Computed values

Task: estimate the HSE06 result for α-NbO2 (space group I41/a).
Answer: theoretical direct band gap 1.64 eV and theoretical band gap with SOC 1.49 eV
Experiment gives it a band gap of 0.88 eV.